Computed values

| compound | system | method | remark | activation barrier (from the adsorbed state) [eV] | transition-state energy (relative to the separated reactants) [eV] |
|---|---|---|---|---|---|
| amorphous SiO2 with 4.1 OH per nm² | reaction O-H* + Ta(NMe2)5 → O-Ta(NMe2)4* + HNMe2 (Ta(NMe2)5 = pentakis(dimethylamido)tantalum), 1.45 nm² cell | ωB97M-V//r2SCAN+rVV10 | r2SCAN+rVV10 missed its lab check on barriers; a lower path may exist; one patch of a glass that a learned potential made; the slab has a lower form | 0.05 | -1.15 |
| Si(110), with one H on each top Si atom | reaction Si-H* + AsH3 → Si-AsH2* + H2, 1.25 nm² cell | HSE06-D3(BJ)//r2SCAN+rVV10 | r2SCAN+rVV10 missed its lab check on barriers | 2.09 | 1.86 |